Simulation summary

According to r2SCAN + Boltzmann transport with a constant mean free path, As1 Cu2 in P4/nmm (structure optimized with r2SCAN) (remark: this method missed its lab check) has an apparent charge-carrier density from the modulus of the mean Hall constant at 295 K of 8.51 ×10²² cm⁻³ and a Hall mobility per nanometre of carrier mean free path (T = 295 K) of 0.708 cm²/(V s).

According to PBEsol + Boltzmann transport with a constant mean free path, Ba1 Mg4 Si3 in P4/mmm (structure optimized with r2SCAN) (remark: the same calculation in r2SCAN missed its lab check) has an apparent charge-carrier density from the modulus of the mean Hall constant at 295 K of 0.238 ×10²² cm⁻³ and a Hall mobility per nanometre of carrier mean free path (T = 295 K) of 4.44 cm²/(V s).

At the PBEsol + Boltzmann transport with a constant mean free path level, C49 TiSi₂ (r²SCAN geometry, a < c < b setting) (remark: the same calculation in r2SCAN missed its lab check; so anisotropic that a polycrystal's value can lie far from the mean) shows an apparent charge-carrier density from the modulus of the mean Hall constant at 295 K of 1.94 ×10²² cm⁻³ and a Hall mobility per nanometre of carrier mean free path (T = 295 K) of 1.43 cm²/(V s).

At the HSE06 + Boltzmann transport with a constant mean free path level, Ge1 Li2 Zn1 in P6₃/mmc (structure optimized with r2SCAN) (remark: the same calculation in r2SCAN missed its lab check; so anisotropic that a polycrystal's value can lie far from the mean) shows an apparent charge-carrier density from the modulus of the mean Hall constant at 295 K of 0.987 ×10²² cm⁻³ and a Hall mobility per nanometre of carrier mean free path (T = 295 K) of 1.15 cm²/(V s).

At the LAK + Boltzmann transport with a constant mean free path level, ThCr2Si2-type SrPd₂Sb₂ in I4/mmm (structure optimized with r2SCAN) (remark: the same calculation in r2SCAN missed its lab check) shows an apparent charge-carrier density from the modulus of the mean Hall constant at 295 K of 14.9 ×10²² cm⁻³ and a Hall mobility per nanometre of carrier mean free path (T = 295 K) of 0.272 cm²/(V s).

At the r2SCAN+SOC + Boltzmann transport with a constant mean free path level, La1 Sn1 in Cmcm (r²SCAN meta-GGA geometry, axes labelled b, a, c from longest to shortest) (remark: the same calculation in r2SCAN missed its lab check; so anisotropic that a polycrystal's value can lie far from the mean) shows an apparent charge-carrier density from the modulus of the mean Hall constant at 295 K of 2.09 ×10²² cm⁻³ and a Hall mobility per nanometre of carrier mean free path (T = 295 K) of 1.27 cm²/(V s).

According to HSE06 + Boltzmann transport with a constant mean free path, Bi2 Nb3 S6 in P6₃/mcm (structure optimized with r2SCAN) (remark: the same calculation in r2SCAN missed its lab check) has an apparent charge-carrier density from the modulus of the mean Hall constant at 295 K of 0.452 ×10²² cm⁻³ and a Hall mobility per nanometre of carrier mean free path (T = 295 K) of 4.08 cm²/(V s).

According to r2SCAN + Boltzmann transport with a constant mean free path, Rh1 Sn4 in I4₁/acd (structure optimized with r2SCAN) (remark: this method missed its lab check; the bands' parts of the mean Hall coefficient nearly cancel, so unequal scattering could change even its sign) has an apparent charge-carrier density from the modulus of the mean Hall constant at 295 K of 9.08 ×10²² cm⁻³ and a Hall mobility per nanometre of carrier mean free path (T = 295 K) of 0.309 cm²/(V s).

At the LAK + Boltzmann transport with a constant mean free path level, Ti₂AlC MAX phase in P6₃/mmc (structure optimized with r2SCAN) (remark: the same calculation in r2SCAN missed its lab check; so anisotropic that a polycrystal's value can lie far from the mean) shows an apparent charge-carrier density from the modulus of the mean Hall constant at 295 K of 4.59 ×10²² cm⁻³ and a Hall mobility per nanometre of carrier mean free path (T = 295 K) of 0.832 cm²/(V s).

According to LAK + Boltzmann transport with a constant mean free path, Al2 B1 La1 Ru2 in P4/mmm (structure optimized with r2SCAN) (remark: the same calculation in r2SCAN missed its lab check) has an apparent charge-carrier density from the modulus of the mean Hall constant at 295 K of 1.02 ×10²² cm⁻³ and a Hall mobility per nanometre of carrier mean free path (T = 295 K) of 2.54 cm²/(V s).

At the LAK + Boltzmann transport with a constant mean free path level, KAg2 in P63/mmc (r2SCAN structure) (remark: the same calculation in r2SCAN missed its lab check) shows an apparent charge-carrier density from the modulus of the mean Hall constant at 295 K of 2.96 ×10²² cm⁻³ and a Hall mobility per nanometre of carrier mean free path (T = 295 K) of 1.04 cm²/(V s).

According to r2SCAN + Boltzmann transport with a constant mean free path, Cd2 Rb5 Tl11 in Amm2 (r²SCAN geometry, a < c < b setting) (remark: this method missed its lab check; may not be converged; so anisotropic that a polycrystal's value can lie far from the mean; numerically unsure, as it hardly conducts in one direction) has an apparent charge-carrier density from the modulus of the mean Hall constant at 295 K of 0.0712 ×10²² cm⁻³.